La5N4Cl (C2/m); r2SCAN, with a whole hole; N K-edge XANES first-peak cross section (full core hole): 2.138 Mb; position of the first N K-edge XANES peak (full core hole): 399.3 eV; first inflection point of the N K-edge with a full core hole: 395.9 eV; position of the most intense feature in the nitrogen K-edge spectrum calculated with a full 1s hole: 399.3 eV